DFT results

LAK on r²SCAN geometries run on amorphous InGaZnO4 (cooled at 270 K/ps), O atom (bonded to 1 In and 3 Zn; 2.71 Å from the defect) at an O vacancy holding one H (charge -1; as H on metal; the missing O was bonded to 1 In, 1 Ga and 2 Zn; nearest metals Zn at 1.8 Å, In at 2.0 Å, Ga at 2.2 Å, Zn at 2.3 Å and In at 3.4 Å) (remark: such values missed their lab check; a learned potential made the glass; it may ionize in a larger cell; metals trap two of the electrons, and in HSE06 such forms are almost never as stable as charge +1; includes a lasting rearrangement of the glass) finished: NQCC C_Q for ¹⁷O = 1.80 MHz
r²SCAN-D4//ωB97X-D3(BJ) run on gas-phase ion-pair formation e⁻ + Mo(iPrCp)2H2 → Mo(iPrCp)H2⁺ (rearranged) + iPrCp⁻ + e⁻ (remark: not checked against measurements) finished: 0 K thermochemical limit for the reaction = 9.53 eV
r²SCAN+rVV10 run on a-SiO2 (normal density, bond-switching model), reaction Si-O + HF → Si-F + H-O of one molecule with one Si-O bond, lowest-lying among such bonds considered (remark: this method missed its lab check on reaction energies; the glass is a bond-switching model) finished: ΔrE relative to the infinitely separated molecule and glass, negative if exoergic = -1.28 eV
rev-vdW-DF2 run on the reaction Ru(EtCp)2* → Ru(EtCp)* + (EtCp)* on Ru(0001) precovered with 0.6 (EtCp) per nm², 1.59 nm² cell (remark: DFT didn't follow the whole path) finished: transition-state Ru–C bond length for the bond being broken = 2.29 Å, abs(ν_imag) at the TS, rigid slab = 77 1/cm, net atomic Bader charges summed over the adsorbate in the transition state = -0.22 e, ZPE correction to the forward barrier = -0.13 eV